* Mo(110), with half a layer of O in threefold hollows (2×1), N atom (bonded to 2 C) of intact adsorbed 1,2,4-triazole, coverage 0.89 per nm²: RPBE ΔSCF on r2SCAN+rVV10 geometries (remark: its lab check passed, but had no case like this) binding energy of the N 1s photoemission line (zero at the Fermi level, calibrated using one measured line) 399.04 eV
* bare Si(100), with buckled dimers (p(2×2)), reaction BCl3 → BCl2* + Cl* (dissociative adsorption), 1.18 nm² cell: rev-vdW-DF2//r2SCAN+rVV10 (remark: not checked against measurements) final-state energy referenced to the separated reactants -1.97 eV, reaction energy (from the separated reactants to the product, at the best site found) -2.20 eV
* amorphous ternary oxide containing indium and zinc in a mole ratio of 1 to 1, Zn atom (bonded to 4 O; 3.14 Å from the defect) at an O vacancy (charge +2; the missing O was bonded to 2 In and 2 Zn; nearest metals Zn at 2.1 Å, In at 2.3 Å, In at 2.5 Å, Zn at 3.0 Å and Zn at 3.1 Å): r2SCAN (remark: such values missed their lab check; a learned potential made the glass) ⁶⁷Zn C_Q 30.6 MHz, quadrupole asymmetry parameter η 0.30
* adsorbed layer of Cl atoms on Si-terminated tetragonal WSi₂(112), 1.24 nm² cell: RPBE//rev-vdW-DF2 (remark: not checked against measurements; the surface itself rearranges; lies above a mixture of thinner and denser layers in rev-vdW-DF2; may be far too high, as forms that rebuild the surface were set aside) mean formation energy per adsorbate at 11.3 per nm², against Cl₂(g) -1.13 eV
* the aqueous cleavage of the Si-N bond of Si(NH2)3-N(CH3)2 (a cluster model of SiCN) by HF2⁻, 3 further explicit waters, etchant at 1 mol/L, associative path: r2SCAN-D4/SMD//B3LYP-D4 (remark: this method missed its lab check; ωB97M-V's Si-N barriers are far below those from measured etch rates) activation free energy at 25 °C (largest rise from the reactants or any earlier minimum) 20.2 kJ/mol, log10 of the reaction rate per bond in 1/s from the Eyring equation at 25 °C with 1 M etchant 9.3
* gaseous CH2Cl, name: chloromethyl radical: binary-encounter-Bethe (BEB) theory on Hartree-Fock orbitals with an ωB97M-V threshold (remark: not checked against measurements) total electron-impact ionization cross section at 10 eV 0.109 Å², total electron-impact ionization cross section at 12 eV 0.289 Å², total electron-impact ionization cross section at 15 eV 0.869 Å², total electron-impact ionization cross section at 20 eV 2.15 Å², total electron-impact ionization cross section at 30 eV 4.04 Å², total electron-impact ionization cross section at 50 eV 5.59 Å²
* amorphous InGaZnO₄ cooled from the melt at 270 K/ps, O atom (bonded to 2 In, 1 Ga and 1 Zn at 1.98 to 2.18 Å), defect-free, quenched sample 3: r2SCAN (remark: such values missed their lab check; a learned potential made the glass; the sign means little, as η is near 1) ¹⁷O quadrupole coupling C_Q (eQV_zz/h) -1.40 MHz, quadrupole asymmetry parameter η 0.95
* second transition state for Si-N bond cleavage in the silicon nitride cluster model Si(OH)₃-NHSiH₃ by NH₃ in water, 3 further explicit waters, etchant at 1 mol/L, associative path; at this point: H transfer: ωB97M-V/SMD//B3LYP-D4 Si-N WBO (bond to leaving group) 0.51, intrinsic atomic orbital partial charge on the central silicon atom 1.83 e, leaving N atom charge (IAO) -1.08 e
* C₆H₁₅NO₃ (solvent: water), singlet, protonated at alcohol O ×3; ligand, in any protonation state: triethanolamine: ωB97M-V/SMD//B3LYP-D4 with no outer waters ε_HOMO -8.460 eV, orbital energy of the possibly diffuse LUMO 1.077 eV, gas-to-solution transfer energy (continuum solvent model) -57.6 kJ/mol, total dipole moment 6.07 D
* alpha-AlF3 (R-3c), Mg on Al's site: r2SCAN with HSE06 band edges (remark: a further charge may be stable; this method missed its lab check) highest stable charge state 0.00 e, lower limit of the stable charge states -1 e
* amorphous phase of In-Ga-Zn-O with 5:1:6 cation stoichiometry, O atom (bonded to 2 In, 1 Ga and 1 Zn; 3.26 Å from the defect) at an O vacancy (charge +2; the missing O was bonded to 1 In and 3 Zn; nearest metals Zn at 2.0 Å, In at 2.3 Å, Zn at 2.4 Å, Zn at 2.5 Å and In at 3.6 Å): r2SCAN (remark: not checked against measurements; a learned potential made the glass; without the cell's charged background, about 0.2 eV higher per unit of positive charge; with the core hole its sign may differ) initial-state oxygen 1s core-electron binding energy minus its mean value in the film without defects 0.46 eV, ΔEB(O 1s, initial state) with respect to the same site in the defect-free cell 0.27 eV
* amorphous In-Zn oxide (In:Zn = 1:3), O atom (bonded to 1 In and 3 Zn; to 4 Zn without the defect; 3.73 Å from the defect) at an O vacancy (charge 0; the missing O was bonded to 1 In and 3 Zn; nearest metals Zn at 1.4 Å, Zn at 1.8 Å, In at 2.0 Å, Zn at 2.5 Å and Zn at 3.1 Å): HSE06 on r2SCAN geometries (remark: such values missed their lab check; a learned potential made the glass; the structure isn't a minimum in HSE06) ¹⁷O quadrupole coupling C_Q (eQV_zz/h) 3.54 MHz
* amorphous phase of In-Ga-Zn-O with 2:2:1 cation stoichiometry, In atom (with a share of the trapped electrons; neighbours O at 2.30, 2.31, 2.53 and 2.61 Å; nearest metal In at 2.99 Å; 3.05 Å from the defect) at interstitial H (charge -1; as a hydroxyl; nearest metals Ga at 2.4 Å, In at 2.4 Å, Zn at 2.5 Å, Zn at 2.7 Å and In at 3.1 Å): r2SCAN (remark: not checked against measurements; a learned potential made the glass; metals trap two of the electrons, and in HSE06 such forms are almost never as stable as charge +1; includes a lasting rearrangement of the glass; without the cell's charged background, about 0.2 eV higher per unit of positive charge; with the core hole its sign may differ) initial-state indium 1s core-electron binding energy minus its mean value in the film without defects 0.67 eV, ΔEB(In 1s, initial state) with respect to the same site in the defect-free cell 0.48 eV
* polar orthorhombic ZrO₂, Au at an interstitial site (Auᵢ): HSE06 (remark: the guest may have taken a host atom's site) dNN(Au–O) at q = -1 2.35 angstrom
* amorphous phase of In-Ga-Zn-O with 1:2:1 cation stoichiometry, O atom (neighbours Ga at 1.83 Å (which has 3 O), Zn at 1.88 Å (4 O), In at 2.08 Å (5 O); 3.28 Å from the defect) at an O vacancy (charge +1; the missing O was bonded to 2 Ga and 1 Zn; nearest metals Zn at 1.8 Å, Ga at 1.9 Å, Ga at 2.3 Å, Ga at 2.9 Å and Ga at 3.6 Å): LAK on r2SCAN geometries (remark: a learned potential made the glass; this form is never the stable one in HSE06) s-orbital spin population in the atom's PAW sphere 0.007 electrons, p-electron spin moment of the atom within its PAW sphere 0.047 electrons
* bixbyite In2O3 (Ia-3), Ca on In's site, charge -1, on the In site with 6 O at 2.18 Å, atom: In with 6 O at 2.14 to 2.26 Å, 3.4 Å from the defect: HSE06 ΔSCF on r2SCAN geometries (remark: such values missed their lab check, which had only other elements) indium 3d core-electron binding energy minus its value at the same site in the defect-free lattice -0.43 eV, ΔEB(In 3d) relative to the perfect-crystal In site average -0.42 eV
* the reaction HCOOH* → HCOO* + H* on Ru(0001) precovered with 1.9 (EtCp) per nm², 1.59 nm² cell: optB88-vdW//rev-vdW-DF2 (remark: the same calculation in rev-vdW-DF2 missed its lab check on clean surfaces' barriers; any barrier to entering the layer is left out) transition-state energy referenced to the vapour-phase reactant -0.69 eV
* gaseous trimethylindium (InMe3), In atom (bonded to 3 C), isolated molecule: r2SCAN+rVV10 length of the In–C bond 2.17 angstrom
* Ga₂O₃ in the amorphous state, O atom (bonded to 3 Ga at 1.82 to 1.86 Å), defect-free, quenched sample 3: HSE06 on r2SCAN geometries (remark: such values missed their lab check; a learned potential made the glass) ¹⁷O quadrupole coupling C_Q (eQV_zz/h) 5.18 MHz
* cubic Ir (No. 225), (111) ISF, under 3% compressive strain along the plane's normal, counting the work against that constant stress: r2SCAN (remark: not checked against measurements) fault energy per unit area 436 mJ/m²
* the gas-phase dissociative electron attachment e⁻ + ZrF2(NH2) → ZrF2 + NH2⁻: CCSD(T)//ωB97X-D3(BJ) (remark: not checked against measurements; a ground state's spin is unsure) thermochemical reaction threshold ΔE(0 K) 3.93 eV
* decomposition SiHI₂* → SiHI* + I* over MnP-structured RhSi (011), Si termination, axes b < a < c: harmonic transition-state theory on optB88-vdW//rev-vdW-DF2 (remark: the same calculation in rev-vdW-DF2 missed its lab check on barriers) log10 k_fwd (s⁻¹) at 200 °C 12.5, log10 k_fwd (s⁻¹) at 300 °C 12.6, log10 k_fwd (s⁻¹) at 400 °C 12.6, log10 kb (s⁻¹ per site, unit coverages) at 300 °C 9.8
* amorphous SiBCN with 8% H (modelled as Si28B24N54C8H10), reaction Si-N + HF → Si-F + H-N of one molecule with one Si-N bond, at one 1.83 Å bond picked for a low product, with the attacked Si bonded to 3 N and 1 C, and the leaving N to 1 B and 2 Si at angles of 97° and 127° to the bond, with the molecule beside it, before it reacts: r2SCAN+rVV10 (remark: the glass is a bond-switching model) separation between the Si under attack and the departing N 1.84 angstrom, distance between the attacked Si and the F of the molecule 2.95 angstrom, internuclear distance r from the transferred H to the F of the attacking molecule 0.97 angstrom, distance d(N–H) between the leaving and transferred atoms 3.35 angstrom
* CH₃C(O)NC* → CH₃* + CNCO* on Co(0001): optB88-vdW//rev-vdW-DF2 (remark: not checked against measurements) reaction energy E_rxn, non-interacting separate adsorbates 0.75 eV